Simulation summary

a search for surface states (r2SCAN+rVV10) gives Zn4Te3Se (#215) a calculated in-gap extent of unoccupied surface states below the bulk CBM of 0.00 eV, a calculated extent of occupied surface states into the band gap of 0.00 eV and a calculated combined extension of occupied and unoccupied surface states into the gap of 0.00 eV.
a search for surface states (r2SCAN) gives Ba2(SO4)2·H2O (P3121) (remark: may differ on a face or cut of like energy) a calculated in-gap extent of unoccupied surface states below the bulk CBM of 0.01 eV, a calculated extent of occupied surface states into the band gap of 0.61 eV and a calculated combined extension of occupied and unoccupied surface states into the gap of 0.61 eV.
a search for surface states (r2SCAN+rVV10) gives In4SeS5 (#59) (remark: may differ on a face or cut of like energy; a learned potential puts a cut that couldn't be used 0.05 J/m² lower; the crystal distorts in a learned potential) a calculated in-gap extent of unoccupied surface states below the bulk CBM of 0.00 eV, a calculated extent of occupied surface states into the band gap of 0.00 eV and a calculated combined extension of occupied and unoccupied surface states into the gap of 0.00 eV.
a search for surface states (r2SCAN+rVV10) gives Mg2Be6Te3Se5 (#1) (remark: may differ on a face or cut of like energy) a calculated in-gap extent of unoccupied surface states below the bulk CBM of 0.08 eV, a calculated extent of occupied surface states into the band gap of 0.00 eV and a calculated combined extension of occupied and unoccupied surface states into the gap of 0.08 eV.
a search for surface states (r2SCAN) gives Ga2GeO5 (#58) a calculated in-gap extent of unoccupied surface states below the bulk CBM of 0.00 eV, a calculated extent of occupied surface states into the band gap of 1.49 eV and a calculated combined extension of occupied and unoccupied surface states into the gap of 1.49 eV.
a search for surface states (r2SCAN) predicts that CaMg2AsP (#62) has a calculated in-gap extent of unoccupied surface states below the bulk CBM of 0.45 eV, a calculated extent of occupied surface states into the band gap of 0.14 eV and a calculated combined extension of occupied and unoccupied surface states into the gap of 0.59 eV.
a search for surface states (r2SCAN) predicts that beta-ZnP2 has a calculated in-gap extent of unoccupied surface states below the bulk CBM of 0.00 eV, a calculated extent of occupied surface states into the band gap of 0.00 eV and a calculated combined extension of occupied and unoccupied surface states into the gap of 0.00 eV.
a search for surface states (r2SCAN) gives corundum-type In2O3 (remark: may differ on a face or cut of like energy) a calculated in-gap extent of unoccupied surface states below the bulk CBM of 0.00 eV, a calculated extent of occupied surface states into the band gap of 0.36 eV and a calculated combined extension of occupied and unoccupied surface states into the gap of 0.36 eV.
a search for surface states (r2SCAN+rVV10) gives Cu2MgSiTe4 (#121) a calculated in-gap extent of unoccupied surface states below the bulk CBM of 0.03 eV, a calculated extent of occupied surface states into the band gap of 0.00 eV and a calculated combined extension of occupied and unoccupied surface states into the gap of 0.03 eV.
a search for surface states (r2SCAN) gives Ga2Ge2O7 (#10) (remark: may differ on a face or cut of like energy) a calculated in-gap extent of unoccupied surface states below the bulk CBM of 0.39 eV, a calculated extent of occupied surface states into the band gap of 0.88 eV and a calculated combined extension of occupied and unoccupied surface states into the gap of 1.27 eV.
a search for surface states (r2SCAN) predicts that Ruddlesden-Popper Sr2TiO4 (I4/mmm) has a calculated in-gap extent of unoccupied surface states below the bulk CBM of 0.11 eV, a calculated extent of occupied surface states into the band gap of 0.00 eV and a calculated combined extension of occupied and unoccupied surface states into the gap of 0.11 eV.
a search for surface states (r2SCAN+rVV10) gives Al3AsS3 (Pc) a calculated in-gap extent of unoccupied surface states below the bulk CBM of 0.17 eV, a calculated extent of occupied surface states into the band gap of 0.00 eV and a calculated combined extension of occupied and unoccupied surface states into the gap of 0.17 eV.
a search for surface states (r2SCAN+rVV10) predicts that CdBeSe2 (Cc) (remark: may differ on a face or cut of like energy) has a calculated in-gap extent of unoccupied surface states below the bulk CBM of 0.00 eV, a calculated extent of occupied surface states into the band gap of 0.00 eV and a calculated combined extension of occupied and unoccupied surface states into the gap of 0.00 eV.
a search for surface states (r2SCAN) predicts that Be2SeS (#122) (remark: may differ on a face or cut of like energy) has a calculated in-gap extent of unoccupied surface states below the bulk CBM of 0.23 eV, a calculated extent of occupied surface states into the band gap of 0.00 eV and a calculated combined extension of occupied and unoccupied surface states into the gap of 0.23 eV.
a search for surface states (r2SCAN+rVV10) predicts that MgHg3Te4 (#215) (remark: a narrow gap among heavy atoms, without spin-orbit coupling) has a calculated in-gap extent of unoccupied surface states below the bulk CBM of 0.00 eV, a calculated extent of occupied surface states into the band gap of 0.00 eV and a calculated combined extension of occupied and unoccupied surface states into the gap of 0.00 eV.
a search for surface states (r2SCAN) predicts that SrSi4O9 (#150) (remark: may differ on a face or cut of like energy; a learned potential puts a cut that couldn't be used 0.22 J/m² lower) has a calculated in-gap extent of unoccupied surface states below the bulk CBM of 0.05 eV, a calculated extent of occupied surface states into the band gap of 0.77 eV and a calculated combined extension of occupied and unoccupied surface states into the gap of 0.82 eV.
a search for surface states (r2SCAN) predicts that Mg3ZnInSbTe4 (#8) (remark: may differ on a face or cut of like energy) has a calculated in-gap extent of unoccupied surface states below the bulk CBM of 0.00 eV, a calculated extent of occupied surface states into the band gap of 0.09 eV and a calculated combined extension of occupied and unoccupied surface states into the gap of 0.09 eV.
a search for surface states (r2SCAN) gives Sr3(BO3)As (#194) (remark: may differ on a face or cut of like energy) a calculated in-gap extent of unoccupied surface states below the bulk CBM of 1.32 eV, a calculated extent of occupied surface states into the band gap of 0.30 eV and a calculated combined extension of occupied and unoccupied surface states into the gap of 1.63 eV.
a search for surface states (r2SCAN) gives CdIn2GeN4 (I-42m) (remark: may differ on a face or cut of like energy) a calculated in-gap extent of unoccupied surface states below the bulk CBM of 0.00 eV, a calculated extent of occupied surface states into the band gap of 0.16 eV and a calculated combined extension of occupied and unoccupied surface states into the gap of 0.16 eV.
a search for surface states (r2SCAN) gives BaWO4-II a calculated in-gap extent of unoccupied surface states below the bulk CBM of 0.08 eV, a calculated extent of occupied surface states into the band gap of 0.00 eV and a calculated combined extension of occupied and unoccupied surface states into the gap of 0.08 eV.
a search for surface states (r2SCAN+rVV10) predicts that BaPbS2 (Amm2) has a calculated in-gap extent of unoccupied surface states below the bulk CBM of 0.00 eV, a calculated extent of occupied surface states into the band gap of 0.04 eV and a calculated combined extension of occupied and unoccupied surface states into the gap of 0.04 eV.
a search for surface states (r2SCAN) gives SrBe2P2 (#139) a calculated in-gap extent of unoccupied surface states below the bulk CBM of 0.00 eV, a calculated extent of occupied surface states into the band gap of 0.02 eV and a calculated combined extension of occupied and unoccupied surface states into the gap of 0.02 eV.
a search for surface states (r2SCAN) gives AgGaSi3H2Br2Cl (#12) a calculated in-gap extent of unoccupied surface states below the bulk CBM of 0.00 eV, a calculated extent of occupied surface states into the band gap of 0.00 eV and a calculated combined extension of occupied and unoccupied surface states into the gap of 0.00 eV.
a search for surface states (r2SCAN+rVV10) gives Ag2CdGeTeSe3 (#8) (remark: may differ on a face or cut of like energy; a learned potential puts a cut that couldn't be used 0.07 J/m² lower; a narrow gap among heavy atoms, without spin-orbit coupling) a calculated in-gap extent of unoccupied surface states below the bulk CBM of 0.00 eV, a calculated extent of occupied surface states into the band gap of 0.00 eV and a calculated combined extension of occupied and unoccupied surface states into the gap of 0.00 eV.